Simulation summary

formula; symmetry; case; functional; remark; result
amorphous In-Ga-Zn-O (In:Ga:Zn = 5:1:3); -; "O atom (bonded to 2 In and 2 Zn; 2.99 Å from the defect) at an O vacancy (charge +2; the missing O was bonded to 2 In and 2 Zn; nearest metals Zn at 2.3 Å, In at 2.6 Å, Zn at 2.8 Å, In at 2.8 Å and Ga at 3.1 Å)"; HSE06 on r2SCAN geometries; "such values missed their lab check; a learned potential made the glass; includes a lasting rearrangement of the glass; the sign means little, as η is near 1"; C_Q (e²qQ/h) of ¹⁷O -2.16 MHz
monoclinic HfO2(001)/amorphous SiO2 stack; -; "O atom (bonded to 1 H at 0.96 Å and 3 Hf at 2.18 to 2.28 Å; bonded to the added H; 4.5 Å into the monoclinic HfO2 from the interface) at interstitial H (charge +1; 4.8 Å into the monoclinic HfO2 from the interface) in a stack"; r2SCAN ΔSCF on HSE06 geometries; "atoms' shifts narrowly missed their lab check; one small model of the interface"; O 1s chemical shift relative to the same atom in the absence of the defect 2.51 eV
the gas-phase ion-pair formation e⁻ + SiH3(SiMe3) → SiH3⁻ + SiMe3⁺ + e⁻; -; -; B2GP-PLYP-D3(BJ)//ωB97X-D3(BJ); not checked against measurements; thermodynamic threshold (T = 0 K) 8.23 eV
the reaction HN(CH3)2* → N(CH3)2* + H* on Si-terminated hexagonal MoSi2(10-11); -; -; RPBE//rev-vdW-DF2; -; "energy barrier for the surface reaction from the adsorbed initial state 0.85 eV; E_a,app (from the gas-phase reactant) 0.43 eV"
gas-phase reaction WO2(OiPr)2 → WO2H(OiPr) + Me2CO; -; -; ωB97M-V//PBE0-D3(BJ); not checked against measurements; "enthalpy of activation at 298 K (one step) 173.5 kJ mol⁻¹; single-step Gibbs free energy barrier at 298 K and 1 bar 174 kJ mol⁻¹; single-step Gibbs free energy barrier at 500 K and 1 bar 173 kJ mol⁻¹; single-step Gibbs free energy barrier at 700 K and 1 bar 173 kJ mol⁻¹"
an isolated pair of neutral Ni and Lu atoms; -; lowest electronic state found, spin-unrestricted; scalar-relativistic MP2; unlike r2SCAN's; N_α − N_β at R = 0.8 Å 1
Si(100)-(2×1):Br with one Br on each dimer atom; -; "etch step (*Si)SiBr3 → *SiBr + SiBr2(g) (SiBr2 leaving; once the site has reacted with 2 HBr), lateral cell area of 1.18 nm²"; r2SCAN+rVV10; "not checked against measurements; includes the strain of a crowded layer"; reaction energy to the adsorbed products, before desorption 0.11 eV
non-crystalline InGaZnO4; -; O atom (bonded to 3 Ga at 1.86 to 1.88 Å), undefected host, quenched structure no. 5; HSE06 on r2SCAN geometries; "such values missed their lab check; a learned potential made the glass"; C_Q (e²qQ/h) of ¹⁷O 5.88 MHz
cubic W; Im-3m; (3 3 -2) face, stepped surface with (110) terraces, unreconstructed; LDA on rescaled PBEsol geometries; not checked against measurements; surface formation energy 3.99 J/m^2
rutile TiO2; P42/mnm; H_i–V_O center, charge +1, C2v symmetry, atom: the defect's H, with 3 Ti and 1 O as neighbours; r²SCAN; "the perfect host has unstable modes in r2SCAN; the H fills the vacancy"; "ω_E (stiffest axis, all other atoms clamped) 1137 cm⁻¹; middle principal Einstein frequency of the atom with the rest of the lattice held fixed 976 cm⁻¹; Einstein-oscillator wavenumber ν̃_E for one atom vibrating along its axis of smallest force constant in an otherwise rigid lattice 785 cm⁻¹"
SiCl2 on clean Cu(111); -; coverage 1.14 per nm², reacted: split into SiCl (on Cu) and Cl (on Cu), 1 Si-Cl bond opened; r2SCAN+rVV10; "this method missed its lab check; other products may be lower"; energy change on reactive adsorption of the gas-phase molecule (negative if exothermic) -2.59 eV
amorphous In-Ga oxide (In:Ga = 1:2); -; "Ga atom (bonded to 4 O; 3.39 Å from the defect) at interstitial H (charge +1; as a hydroxyl; nearest metals Ga at 2.3 Å, In at 2.5 Å, In at 2.5 Å, Ga at 2.7 Å and Ga at 2.9 Å)"; HSE06 on r2SCAN geometries; "such values missed their lab check; a learned potential made the glass"; gallium-71 quadrupolar coupling C_Q 23.8 MHz
one W atom adsorbed on freestanding graphene with an SW defect; -; where the adatom comes to rest; r2SCAN+rVV10; this method missed its lab check; out-of-plane distance from the center plane of the sheet 1.30 Å
cubic TiC; Fm-3m; Si_i; RPBE on r2SCAN geometries; not checked against measurements; heat of solution of Si from bulk silicon 5.02 eV
amorphous GeS2; -; one He atom, at one cell's lowest site, centred 3.11 Å from the nearest atom of the undisturbed glass, closest contact He to S 3.15 Å; rev-vdW-DF2 on r2SCAN+rVV10 geometries; "not checked against measurements; a learned potential made the glass"; ΔE_sol (free gas → dissolved state, negative if exothermic) -0.02 eV
bulk GaAs (F-43m) in which C substitutes for 6.25% of the Ga (N_C = 1.4×10²¹ cm⁻³); -; periodic dopants in charge state q = 0, undoped lattice parameters from r2SCAN, w/o SOC; HSE06 on r2SCAN geometries; "not checked against measurements; its carriers are neither clearly free nor bound"; "computed average majority-spin in-gap impurity band energy relative to the VBM 1.27 eV; computed lower edge of the spin-up (majority) impurity band in the bandgap relative to E_V 0.43 eV; computed height of the majority-spin in-gap dopant band top above the VB edge 1.40 eV; electron filling of the in-gap majority-spin dopant band 75 %; C contribution to the majority-spin impurity band in the band gap 19 %; degree of localisation of the majority-spin in-gap impurity band on the atoms neighbouring C 34 %"
β-Ga2O3 (C2/m) with Zr on 1.67% of the Ga sites (6.3×10²⁰ cm⁻³); -; periodic array of neutral dopants, site beside 6 O, at the undoped r2SCAN lattice, no spin-orbit coupling; LAK on r2SCAN geometries; not checked against measurements; "E_V(doped) − E_V(undoped) with the host cores aligned -0.028 eV; spectral weight retained by the valence band edge 97 %; atom-projected weight of Zr at the valence band edge E_V 0.0 %; host-core-aligned shift of the conduction band minimum (CBM) with doping 0.028 eV; CBM spectral weight 98 %; zirconium character of the conduction band edge 0.4 %"
H-terminated Si0.5Ge0.5(100)-(2×1) (one H per dimer atom); -; band of the bend of SiH bonded to two Ge and Si (2 modes per cell) at the reacting site before the step Si-H* + MoO2Cl2 → Si-MoO2Cl* + HCl, lateral cell size 1.2 nm²; GGA-PBEsol; "not checked against measurements; one random arrangement of the alloy"; infrared intensity per cell for polarization perpendicular to the surface 0.1 km/mol
polar orthorhombic Pca2₁ HfO2 with La on an Hf site paired with a vacant O site at the 180° domain wall on (110); -; with the tetragonal pattern reversed and the polar layers in register, charge +1, defect at (0, 0, 0) and (0.25, -0.25, 0.25) of the non-polar parent's cell, 3-fold O site, one defect per 73 Å² of wall, wall moving with oxygen crossing the cation plane; r2SCAN+rVV10; "not checked against measurements; the wall slides freely from some places; depends on the cell's width; uncorrected for its images' field, which can attract the wall"; "maximum cumulative energy rise as the domain wall passes the defect, easier direction 1.385 eV; overall migration barrier of the domain wall past the defect in the harder direction 1.386 eV"
amorphous phosphosilicate with a 1:8 phosphorus-to-silicon atom ratio (represented by Si32P4O74); -; reaction Si-O + NH3 → Si-NH2 + H-O of one molecule with one Si-O bond, pre-reaction complex at a representative 1.62 Å Si–O bond, attacked Si coordinated by 4 O, leaving O by 2 Si at 131° to that bond; r2SCAN+rVV10; the glass is a bond-switching model; "d(Si–O) between the attacked and leaving atoms 1.61 Å; distance of the molecule's nitrogen atom from the attacked silicon atom 3.69 Å; distance of the transferred hydrogen atom from the molecule's nitrogen atom 1.02 Å; O(leaving)–H(transferred) distance 2.90 Å"
otherwise H-covered Si(001)-2×1, with one Sb atom just under the site; -; reaction SiH2Cl2(g) → SiH2Cl* + Cl* (dissociative adsorption) at the two atoms of one dimer (bare Si and bare Si), 2.36 nm² cell; rev-vdW-DF2//r2SCAN+rVV10; not checked against measurements; "E_ads of the unreacted molecule (negative = bound) -0.38 eV; reaction energy relative to the separated reactants -1.44 eV"
dissociation of adsorbed BN into adsorbed B and N on Si-terminated NiSi2(111); -; -; harmonic transition-state theory on RPBE//rev-vdW-DF2; "the surface itself rearranges; a lower minimum than the products' lies just after the saddle"; log10(k_rev/s⁻¹) at 300 °C, per site at unit coverages 10.1
Se-substitutional H in freestanding ML 1T-ZrSe2; -; -; rev-vdW-DF2; "a shallow level, mostly set by the cell's size; depends on the cell's size; such values missed their lab check"; "(+/0) level relative to the valence band maximum 0.31 eV; donor ionization energy (+/0) 0.15 eV; (+1/0) transition level referenced to vacuum -5.45 eV"
NCO⁻ + GeCl3 fragmentation channel of gas-phase GeCl3(NCO)⁻; -; -; ωB97M-V//ωB97X-D3(BJ); not checked against measurements; dissociation energy D_0 2.30 eV
amorphous Al2O3 with 7.2 OH/nm²; -; "reaction C2H3O2* + H2 → AcOH + H* at a full inhibitor layer of acetic acid (bound by AcOH + OH* → C2H3O2* + H2O; 5.4 per nm²), at a gas pressure of 10 Pa, in a 1.11 nm² simulation cell"; transition-state theory on optB88-vdW//r2SCAN+rVV10; "r2SCAN+rVV10 missed its lab check on layers' densities and losses; one patch of a glass that a learned potential made; the reference surface relaxed to a lower form; the slab has a lower form"; "E_a(from adsorbed state, 250 °C) in the Arrhenius rate law 1.42 eV; lg(k/s⁻¹) for the reaction starting from the adsorbed state, 250 °C -3.4; E_a,des of the gaseous product at 250 °C (Arrhenius) 0.58 eV; log10 k in s⁻¹ for the product desorption step at 250 °C 12.5; log10 of the reactive uptake coefficient at 250 °C -16.9"
3C-SiC; F-43m; Zn on C's site; HSE; "a further charge may be stable; a charge may not be stable"; lowest stable defect charge state -1 e
Co2B; I4/mcm; -; r2SCAN+rVV10//rev-vdW-DF2; not checked against measurements; heat of formation at 298 K from harmonic phonons -0.227 eV atom⁻¹
cubic AlRu; Pm-3m; substitutional W on the Ru site at the [001](110) unstable stacking fault; r²SCAN; this method probably overstates the magnetism; "m_W at the fault-plane nearest site 0.03 μ_B; μ(W) far from the fault 0.00 μ_B"
amorphous WO3 with 4.1 OH per nm² (a model of tungsten's native oxide); -; "reaction C2H3O2* + H* → AcOH at a full inhibitor layer of acetic acid (bound by AcOH + OH* → C2H3O2* + H2O; 3.4 per nm²), 1.46 nm² cell"; transition-state theory on rev-vdW-DF2//r2SCAN+rVV10; "r2SCAN+rVV10 missed its lab check on layers' densities and losses; a higher saddle may lie on the way; one patch of a glass that a learned potential made; the loss may only thin the layer"; "log10(r_net / s⁻¹) per site at 150 °C, competing reactions neglected 2.8; log10(r_net / s⁻¹) per site at 250 °C, competing reactions neglected 5.4; log10(r_net / s⁻¹) per site at 350 °C, competing reactions neglected 6.7; log10(r_net / s⁻¹) per site at 450 °C, competing reactions neglected 7.5"
a free-standing (111) film of 8 cation layers cut from polar orthorhombic (Pca21) Hf0.5Zr0.5O2; -; polar axis c, Hf and Zr in alternate planes, with 4 H2O taken up on each face per 45 Å² cell; one-shot HSE06 on r2SCAN+rVV10 orbitals and geometries; "not checked against measurements; includes the effect of the field from its faces' net charge"; "surface excess energy per unit area relative to the parent crystal and gaseous H2O at 0 K, averaged over both sides -0.017 J/m^2; excess energy over the bulk monoclinic (P21/c) polymorph and free H2O molecules at 0 K 63.1 meV per cation"
orthorhombic InRhCa; Pnma; after r2SCAN structural relaxation, unit cell with b < a < c; PBEsol + Boltzmann transport with a constant mean free path; "the same calculation in r2SCAN missed its lab check; a component's sign depends on the scattering that is assumed"; "ordinary Hall effect (OHE) coefficient in a weak a-axis magnetic field at 295 K (negative for electrons) -1.70 ×10⁻¹⁰ m³/C; low-field Hall coefficient R_0 for H ∥ b at T = 295 K -6.85 ×10⁻¹⁰ m³/C; low-field ordinary Hall coefficient R_H at 295 K for B ∥ c -1.08 ×10⁻¹⁰ m³/C; directionally averaged low-field Hall coefficient R_0 at T = 295 K -3.21 ×10⁻¹⁰ m³/C"
glassy AlN; -; reaction Al-N + NH3 → Al-NH2 + H-N of one molecule with one Al-N bond, at one 1.86 Å bond picked for a low product, with the attacked Al bonded to 4 N, and the leaving N to 4 Al at angles of 94°, 101° and 139° to the bond, before the molecule comes; r2SCAN+rVV10; a learned potential made the glass; "net charge on the attacked Al by Bader partitioning 2.39 e; leaving N Bader charge -2.36 e"